Computed values

[GGA-PBEsol] ScSi in Cmcm, off-center Cl_Si (remark: not checked against measurements): formation energy relative to that of Cl's most stable site (extreme Sc-rich limit, where a native defect costs no energy) = 0.00 eV, formation energy relative to that of Cl's most stable site (extreme Si-rich limit, where a native defect costs no energy) = 0.67 eV, formation energy relative to that of Cl's most stable site (chemical potentials midway between their two extremes) = 0.00 eV
[RPBE] Al3Ni in Pnma, orthorhombic, Cl substituting for Al in an off-center position, the 8d Al site (remark: not checked against measurements): formation energy relative to that of Cl's most stable site (extreme Al-rich limit, where a native defect costs no energy) = 1.09 eV, formation energy relative to that of Cl's most stable site (extreme Ni-rich limit, where a native defect costs no energy) = 0.45 eV, formation energy relative to that of Cl's most stable site (chemical potentials midway between their two extremes) = 0.45 eV
[GGA-PBEsol] Al8Mo3 in C2/m, Cl on Al's site, the 4i Al site whose nearest neighbor is Al at 2.65 Å, cell with β = 101° (remark: not checked against measurements): formation energy relative to that of Cl's most stable site (extreme Al-rich limit, where a native defect costs no energy) = 2.96 eV, formation energy relative to that of Cl's most stable site (extreme Mo-rich limit, where a native defect costs no energy) = 0.66 eV, formation energy relative to that of Cl's most stable site (chemical potentials midway between their two extremes) = 1.29 eV
[GGA-PBEsol] TiSi2 in Fddd, Cl_i center, with a the shortest axis and c the longest (remark: not checked against measurements; a host atom left its site as it relaxed): formation energy relative to that of Cl's most stable site (extreme Ti-rich limit, where a native defect costs no energy) = 4.10 eV, formation energy relative to that of Cl's most stable site (extreme Si-rich limit, where a native defect costs no energy) = 2.45 eV, formation energy relative to that of Cl's most stable site (chemical potentials midway between their two extremes) = 3.22 eV
[RPBE] OsSi in Pm-3m, Cl_Si center (remark: not checked against measurements): formation energy relative to that of Cl's most stable site (extreme Os-rich limit, where a native defect costs no energy) = 0.00 eV, formation energy relative to that of Cl's most stable site (extreme Si-rich limit, where a native defect costs no energy) = 1.74 eV, formation energy relative to that of Cl's most stable site (chemical potentials midway between their two extremes) = 0.00 eV
[GGA-PBEsol] NbSi2 in P6222, off-center Cl_Nb (remark: not checked against measurements): formation energy relative to that of Cl's most stable site (extreme Nb-rich limit, where a native defect costs no energy) = 5.40 eV, formation energy relative to that of Cl's most stable site (extreme Si-rich limit, where a native defect costs no energy) = 0.00 eV, formation energy relative to that of Cl's most stable site (chemical potentials midway between their two extremes) = 2.12 eV
[GGA-PBEsol] W in Im-3m, Cl_i center (remark: not checked against measurements; may not be converged with the cell's size): formation energy relative to that of Cl's most stable site = 3.82 eV
[r²SCAN] Hf2Si in I4/mcm, Cl_i center (remark: not checked against measurements): formation energy relative to that of Cl's most stable site (extreme Hf-rich limit, where a native defect costs no energy) = 4.48 eV, formation energy relative to that of Cl's most stable site (extreme Si-rich limit, where a native defect costs no energy) = 1.07 eV, formation energy relative to that of Cl's most stable site (chemical potentials midway between their two extremes) = 2.27 eV
[GGA-PBEsol] Al3Ta in I4/mmm, off-center substitutional Cl at the Al site, Al site, Wyckoff position 4d, Al3Ti-type (D0_22) (remark: not checked against measurements): formation energy relative to that of Cl's most stable site (extreme Al-rich limit, where a native defect costs no energy) = 2.96 eV, formation energy relative to that of Cl's most stable site (extreme Ta-rich limit, where a native defect costs no energy) = 0.26 eV, formation energy relative to that of Cl's most stable site (chemical potentials midway between their two extremes) = 1.46 eV
[RPBE] Al2La in Fd-3m, off-center substitutional Cl at the Al site (remark: not checked against measurements): formation energy relative to that of Cl's most stable site (extreme Al-rich limit, where a native defect costs no energy) = 2.12 eV, formation energy relative to that of Cl's most stable site (extreme La-rich limit, where a native defect costs no energy) = 0.00 eV, formation energy relative to that of Cl's most stable site (chemical potentials midway between their two extremes) = 0.39 eV